First-principles data

The Hf(Al)–Va(O) center in theta-aluminium oxide [C2/m] was studied in r2SCAN (remark: Hf_Al–v_O(+3) is lower with its parts further apart), where its Eb (positive = bound) for (Hf(Al)–Va(O))[3+] formed from Hf(Al)[+] + Va(O)[2+] equals -1.25 eV.
The Hf(Al)–Hf(Al) center in rhombohedral lanthanum aluminum oxide [R-3c] was studied in HSE06 (remark: the host may rearrange around Hf_Al–Hf_Al(-1)), where its Eb (positive = bound) for n-type limit, EF = Ec equals 0.98 eV.